Computed values

Al substituting for Mo at the (211) twin boundary in C11b MoSi2, one solute atom per 0.85 nm²; DFT (r2SCAN) (remark: not checked against measurements); free-surface segregation energy ΔE_seg^FS in MoSi2, relative to the solute on a substitutional bulk site, for the most stable site on either fracture surface (negative = segregation favored) -3.16 eV
Mn_Si substitutional defect at the coincidence-site interface of tetragonal-phase MoSi2(110) and Ta-terminated WC-structured TaN(0001), 0.71 nm² of interface per solute atom, surface cell ratio 4:9, relative rotation 0.1°, residual TaN strain 2.8% / 2.5%; DFT (r2SCAN) (remark: not checked against measurements; an idealized interface, with no sites tried inside the TaN; the host has moments that may be an artifact; the conductor would break within itself first); EFS^seg, bulk MoSi2 substitutional site to MoSi2 fracture surface (negative if bound) -1.44 eV